Simulation summary

When LaRu₂In₂C (P4/mmm) is calculated with HSE06, the atomic volume is 18.2 Å3/atom. When elemental fluorine (F) (Fmmm) (at a pressure of 2 GPa) is calculated with rev-vdW-DF2, the calculated Eg is 1.99 eV. We ran HSE06 on Ta₂GaC MAX phase (ε_biax = +2.4% in the (0001) plane, all other strains zero) and found that its lowest q = 0 optical phonon frequency ν_opt (minus sign if imaginary) is 59.72 1/cm. We ran HISS on Pd₃Au (I4/mmm) (at a pressure of 8 GPa) (remark: doubtful: it relaxed to a cell whose proportions differ from the given one's by over 8%) and found that its lowest q = 0 optical phonon frequency ν_opt (minus sign if imaginary) is 130.4 1/cm. We ran r2SCAN on D019 WCo₃ (P6₃/mmc) (ε_biax = +3% in the (101̄0) plane, all other strains zero) and found that its near-Fermi-level density of states (DOS, window half-width ≈ 0.2 eV) is 0.512 states/eV per atom, its degree of spin polarisation around EF is 6.98 %, its maximum local spin moment is 0.970 μ_B, its strain energy Es is 36.88 meV atom⁻¹ and its average of the two in-plane principal stresses (tension taken as positive) is 16.36 GPa. We ran r2SCAN on Sr₃NF₃ (Pm3̄m) and found that its bulk elastic modulus is 65 GPa. When BaLaZnIn₃ (P3m1) is calculated with r²SCAN+SOC, the atomic volume is 30.0 Å3/atom. We ran r2SCAN on Ag₂CuAl₃ (Cmmm) and found that its near-Fermi-level density of states (DOS, window half-width ≈ 0.2 eV) is 0.351 states/eV per atom. When La4Ga3Si5 (Cm) (on the lattice of Sc4Ga3Si5) is calculated with HSE06, the calculated Eg is 0.00 eV. When CuPdNi2Ge2 (P4mm) is calculated with MS1, the near-Fermi-level density of states (DOS, window half-width ≈ 0.2 eV) is 0.510 states/eV per atom. We ran PET-OMat-S (machine-learned potential) on Na₂SrPbBr₆ (R3) and found that its polycrystalline shear modulus in the Voigt-Reuss-Hill approximation is 6.94 GPa, its E_Hill is 18.40 GPa, its elastic modulus C11 is 26.52 GPa, its elastic modulus C12 is 13.30 GPa, its elastic modulus C13 is 13.84 GPa and its elastic modulus C33 is 24.35 GPa. We ran PBEsol on dimagnesium silicate (Mg₂SiO₄) (P3̄m1) (biaxially strained by +2% in the (0001) plane) and found that its εs is 9.2. In experiments on unstrained Mg2SiO4 (forsterite, Pnma), the static permittivity is 6.2 (at 1 MHz). When FePtNi₁₀ (C2/m) (-1.6% [010] uniaxial strain) is calculated with r2SCAN, the magnetic moment per atom is 0.90 μB/atom. We ran rev-vdW-DF2 on Ca₂AuB (R3m) (at the lattice parameters of Ca₂IrB) and found that its near-Fermi-level density of states (DOS, window half-width ≈ 0.2 eV) is 0.756 states/eV per atom. We ran PBEsol on Sc₂RuNi (P4/mmm) and found that its elastic modulus C33 is 229.8 GPa, its elastic modulus C44 is 53.97 GPa, its Poisson's ratio (Voigt–Reuss–Hill average) is 0.297, its polycrystalline longitudinal elastic wave velocity vl is 5.756 km/s, its polycrystalline shear wave velocity is 3.091 km/s and its Debye temperature (elastic) is 411.6 K. When Zn₂SnGeN₄ (Pc) is calculated with DD-RSH-CAM, the calculated Eg is 2.66 eV.